When the (11-20) face of AuBi2Sb (R-3m) (10.7 Å film) is calculated with optB86b-vdW (remark: doubtful: it includes the strain energy of another functional's geometry), the surface energy is 0.6 J/m². When the (001) face of AgTe8V4 (F-43m) (16.3 Å film) is calculated with GGA-PBEsol, the surface energy is 0.4 J/m². When the (101) face of Au4InSc5 (P4/mmm) (13.2 Å film) is calculated with rMS-RPBEl (remark: doubtful: it includes the strain energy of another functional's geometry), the surface energy is 1.4 J/m². When the (001) surface of Ba2CuO4 (I4/mmm) (19.1 Å film) is calculated with GGA-PBEsol (remark: doubtful), the surface energy is 0.4 J/m².